DFT results

Crystal & Theory & Reactant Al-As distance to the leaving group [Å] & Cumulative Wiberg-Mayer bond order of the leaving ligand to the remaining fragment & Relaxed force constant of the bond that breaks [N/m] & QTAIM charge of the leaving ligand in the reactant [e] & Vertical bond dissociation energy, electronic energy only [kJ mol⁻¹] \\
\hline
gas-phase reaction AlEt3(AsH3) → AlEt3 + AsH3 & PBE0-D3(BJ) & 2.714 & 0.43 & 34 & 0.04 & 60 \\